DFT results

Crystal; Symmetry; Method; Energy of mixing from In8P3Sb5 and In8As3Sb5 in the Cm structure [meV/atom]
ordered InAs₀.₂₅P₀.₁₂₅Sb₀.₆₂₅; Cm; PBEsol; 0.279